First-principles data

La3Pt2In3 (P-62m), (10-10) surface, 13.5 Å film; optPBE-vdW (remark: doubtful: it includes the strain energy of another functional's geometry); surface energy σ: 1.14 J m⁻²
YTaN2O (Pmc21), (010) surface, 18.4 Å film; HSE06; surface energy σ: 0.87 J m⁻²
ZrAuGa (P-6m2), (11-20) surface, 8.7 Å film; PBEsol; surface energy σ: 1.89 J m⁻²
(11-20)-oriented rhombohedral barium bismuthate surface, thickness t = 12.4 Å; r2SCAN; surface energy σ: 0.63 J m⁻²
(010)-oriented ordered Mg0.2Cd0.8Se0.4Te0.6 surface (Cm), thickness t = 6.7 Å; MACE-MPA-0+D3(BJ) (machine-learned potential); surface energy σ: 0.40 J m⁻²
(100)-oriented AgZn2GaO4 surface (I-42m), thickness t = 4.8 Å; HSE06; surface energy σ: 1.18 J m⁻²
Mg2Au4CuSn (R-3m), (10-10) surface, 6.6 Å film; PBEsol; surface energy σ: 1.00 J m⁻²
(001)-oriented Rh4InSn6 surface (I-42m), thickness t = 9.7 Å; HSE06 (remark: doubtful: it includes the strain energy of another functional's geometry); surface energy σ: 1.02 J m⁻²
(11-20)-oriented TlAsTe2 surface (R3m), thickness t = 10.4 Å; LDA (remark: doubtful: it includes the strain energy of another functional's geometry); surface energy σ: 0.39 J m⁻²
Cu2HgGeSTe3 (Cm), (010) surface, 12.7 Å film; r2SCAN; surface energy σ: 0.42 J m⁻²
(100)-oriented MoRh2Co surface (I4/mmm), thickness t = 7.5 Å; PET-OMat-S (machine-learned potential); surface energy σ: 2.55 J m⁻²
Zr4CoPt (I422), (100) surface, 6.5 Å film; r2SCAN+rVV10; surface energy σ: 2.15 J m⁻²